First-principles data

With DFT-PBEsol, we obtain for Sr₃Zr₂O₇ [I4/mmm, tetragonal] a volume of 14.7 Å³/atom.
Calculations on an isolated sheet of HfTiSe₂Te₂ (uniaxial strain εxx = +0.5%, x ∥ shortest lattice vector) with DFT-PBEsol (remark: doubtful) yield a density of states within about 0.2 eV of the Fermi level of 0.284 states/eV per atom.
With rev-vdW-DF2, we obtain for PbBeSSe [P6₃mc, hexagonal] a volume of 22.3 Å³/atom.
With DFT-PBEsol, we obtain for NaIn [Pmmn] a density of 4.354 g/cm³, a mean distance to the nearest neighbour of 3.200 Å, a lattice constant a of 3.360 Å, a lattice constant b of 5.264 Å, a lattice constant c of 5.944 Å and a mean distance from the In site to its 12 nearest neighbours of 3.338 Å. Experiment gives NaIn (B32, Fd-3m) a density of 4.7 g/cm³.
With DFT-PBE, we obtain for TiMo [Cmmm] a density of states within about 0.2 eV of the Fermi level of 1.225 states/eV per atom and a mean Fermi velocity of 4.356 10⁵ m/s.
Calculations on Sn₅Ge₄C [R3m, rhombohedral] with GFN1-xTB (tight binding) yield a volume of 24.9 Å³/atom.
Calculations on La₂PbS₄ [I4̄2d, tetragonal] (ε_[110] = +1.5%, uniaxial) with DFT-PBE yield a volume of 24.5 Å³/atom.
With DFT (LDA), we obtain for germanium(II) telluride [F4̄3m, cubic] (remark: doubtful: it includes the strain energy of another functional's geometry) an energy relative to the R3m structure of 345.2 meV/atom.
With DFT-PBE, we obtain for In₃GaAs₄ [P4̄3m, cubic] (ε_[111] = -0.8%, uniaxial) a lattice constant a of 6.073 Å, a density of 5.294 g/cm³, a mean distance to the nearest neighbour of 2.575 Å, a shortest distance from In to its first shell of neighbours of 2.662 Å, a longest distance from In to its first shell of neighbours of 2.668 Å and a mean transverse strain of 0.248 %.
Calculations on Na₂VMoO₄ [C2/m, monoclinic] (+3% biaxial (010) strain at constant perpendicular cell length) with DFT-PBEsol (remark: doubtful) yield a net magnetic moment of 0.10 μB/atom.
With DFT-PBE, we obtain for NbPtSe2Te2 [P2/m] (on the lattice of VPtSe2Te2) a density of states within about 0.2 eV of the Fermi level of 0.591 states/eV per atom.
Calculations on Cr3Se4 [C2/m] (spins alternating (010) planes) with revTPSS yield a calculated band gap of 0.00 eV.
With GFN1-xTB (tight binding), we obtain for Ga₂AlAs₃ [Imm2, orthorhombic] (-1.6% equibiaxial strain in (001)) (remark: without LO-TO splitting) a highest zone-center phonon frequency of 337 cm-1.
With DFT-PBE, we obtain for rocksalt SmO (6 GPa) (remark: without LO-TO splitting) a highest zone-center phonon frequency of 307 cm-1.
Calculations on CoPt₂NiSi₄ [Pm, monoclinic] with MS2 yield a calculated band gap of 0.00 eV.
Calculations on Mg2ZrTiO6 [P4/mmm] with LDA (VWN) (remark: doubtful) yield a hole mass (harmonic mean over directions) of 1.593 m_e.